a free-standing (001) film of 6 cation layers cut from polar orthorhombic (Pca21) HfO2, polar axis c, with 1 × (O replaced by N on the positive face and H⁺ added on the negative face) per 26 Å² cell / r2SCAN+rVV10 (remark: not checked against measurements) / effective CN in cation plane 1, counted from the surface toward which the polarization points: 4.8 / effective CN in cation plane 2, counted from the surface toward which the polarization points: 6.7 / effective CN in cation plane 3, counted from the surface toward which the polarization points: 6.7 / effective CN in cation plane 4, counted from the surface toward which the polarization points: 6.8 / effective CN in cation plane 5, counted from the surface toward which the polarization points: 6.7 / effective CN in cation plane 6, counted from the surface toward which the polarization points: 5.8
free-standing ZrO2 slab (parent phase: monoclinic P21/c, orientation: (-111), cation layers: 5), adsorbate-free (2 × 1) surface unit cell / r2SCAN+rVV10 (remark: not checked against measurements) / eff. coordination no., cation layer 1 from the surface, avg. of both faces: 5.8 / eff. coordination no., cation layer 2 from the surface, avg. of both faces: 6.8 / eff. coordination no., cation layer 3 from the surface, avg. of both faces: 6.7